First-principles data

At the PBE level, lithium arsenide (space group Fm-3m) shows an electron effective mass m* of 0.41 m_0.